Simulation summary

r2SCAN meta-GGA predicts that an isolated sheet of GeSb2Te4 (R3m) (2 layers) (remark: doubtful) has an ionization potential of 4.18 eV.